DFT results

LAK on r2SCAN geometries gives 3C-SiC (F-43m) containing 1.5×10²¹ cm⁻³ of substitutional B_C (3.12% of the C sublattice) (non-SOC calculation, ordered array of neutral impurities, host at its undoped r2SCAN lattice constants) (remark: not checked against measurements; its carriers are neither clearly free nor bound; the valence band edge is ill-defined) a computed center of gravity of the minority-spin in-gap impurity band relative to the valence-band maximum of 0.17 eV, a computed E_min − EV for the minority-spin impurity band in the band gap of -0.06 eV, a computed height of the minority-spin in-gap dopant band top above the VB edge of 0.35 eV, an occupied fraction of the minority-spin impurity band in the gap of 60 %, a weight of the minority-spin in-gap impurity states on the B site of 18 % and a degree of localisation of the minority-spin in-gap impurity band on the atoms neighbouring B of 18 %.